Simulation summary

Formula	Symmetry	Method	Total magnetic moment per atom [μB per atom]
CoSr3Si2O8	C2/c, monoclinic	r²SCAN	0.21